Ti2Sb in Pnma | DFT-r2SCAN | volume per atom: 19 A^3/atom